| formula | space group | case | theory | remark | result |
|---|---|---|---|---|---|
| monoclinic Mn1 Pd2 | #12 | - | PBEsol | - | cell volume per atom 14 A^3/atom |
| tetragonal Au1 Cu1 Pd6 | #123 | - | HSE06 | without LO-TO splitting | highest phonon wavenumber at q = 0 (without LO–TO splitting) 219 cm⁻¹ |
| CdAl2O4 | Imma | +4.5% biaxial strain in the (001) plane | DSH | - | calculated bandgap 4.9 eV |
| L12 PtNi3 | - | spin-unpolarized | r2SCAN | - | near-Fermi-level density of states (DOS, window half-width ≈ 0.4 eV) 1.942 states/eV per atom; total energy minus that of the run with ferromagnetic starting moments 109.0 meV per Ni atom |
| tetragonal Al1 Ga3 In4 Sb8 | #115 | - | PET-OMat-S (machine-learned potential) | - | lowest zone-center optical phonon frequency (negative if imaginary) 26.70 cm⁻¹ |
| rhombohedral As1 Cd1 Ga1 Se1 | #160 | - | PBEsol | without LO-TO splitting | highest phonon wavenumber at q = 0 (without LO–TO splitting) 245 cm⁻¹ |
| LaPtIn4Ga2 | P4/mmm | -3% biaxial strain in the (001) plane | r2SCAN | - | lattice constant a 4.454 Å; length of lattice vector c 8.956 Å; crystal density 8.717 g/cc; mean NN distance 2.738 Å; shortest Ga–X distance (X in the first shell) 2.410 Å; largest Ga–ligand distance in the first coordination shell 2.410 Å |
| rhombohedral Al2 C2 N3 V3 | #160 | keeping the V3Cr2C2N3 lattice | r2SCAN | - | calculated bandgap 0.0 eV |